With r2SCAN+SOC, we obtain for BaSr3CaZn (space group I4/mmm) a formation energy of -0.05 eV per atom.
Calculations on Sc4Zn3Al (space group R-3m) with r²SCAN yield a formation energy of -0.45 eV per atom.
Calculations on Hf4Zn2In5 (space group P2/m) with HSE yield a formation energy of -0.24 eV per atom.
Calculations on NaLi2AgI4 (space group Aem2) with GGA-PBEsol yield a formation energy of -1.10 eV per atom.